DFT results

Task: estimate the vdW-DF-cx result for BaNaRb$_2$F$_6$ [Fm$\bar{3}$m, #225].
Answer: calculated electronic band gap 0.00 eV